Calculated properties

| crystal | case | method | remark | result |
|---|---|---|---|---|
| the reaction AlF2I* → AlFI* + F* on Al/Ir-terminated IrAl(110) | - | harmonic transition-state theory on r2SCAN+rVV10//rev-vdW-DF2 | the same calculation in rev-vdW-DF2 missed its lab check on barriers | lg(k_rev/s⁻¹) at 300 °C, site-normalised, unit coverages 10.1; log10 of the reactive sticking coefficient at 300 °C 0.0 |
| pristine Ru(0001) | C atom (bonded to 3 H and Hf; one of 2 alike) of intact adsorbed HfCp2Me2, adsorbed at an areal density of 0.99/nm² | r2SCAN ΔSCF on r2SCAN+rVV10 geometries | not checked against measurements; at best metastable, as a reacted form is lower; the hole is probably overscreened in this small cell; a charge-transfer final state, so the main line may lie higher | core-level C 1s binding-energy shift (relative to C bonded to 3 H and Hf in gaseous HfCp2Me2, after adding the adsorbate-free surface's work function) 0.23 eV; final-state (screening) part of the C 1s shift (relative to C bonded to 3 H and Hf in gaseous HfCp2Me2, after adding the adsorbate-free surface's work function) -1.31 eV |